First-principles data

Within optPBE-vdW, a neutral interstitial H atom in orthorhombic MnFe5CoNi (Immm, No. 71) (32 atoms per supercell, pure elements as reference) (remark: doubtful: it includes the strain energy of another functional's geometry) is found to have a formation energy of 0.3 eV. Within HSE06 hybrid DFT, a cubic Ta2NbRu(110) slab (Fm-3m, No. 225) (11.3-Å-thick slab) (remark: doubtful: it includes the strain energy of another functional's geometry) is found to have a surface energy of 2.8 J/m2. Within PBE0, a substitutional Rh impurity at the Mg site in antifluorite magnesium germanide (Fm-3m, No. 225) (x_Rh = 6.25%) (remark: doubtful) is found to have a net spin moment of the cell of 0.250 μB and a largest spin moment on one atom of 0.154 μB. a rhombohedral GaBiTe2(10-10) slab (R-3m, No. 166) (7.6-Å-thick slab) was studied in HISS, where its electron affinity equals 4.2 eV.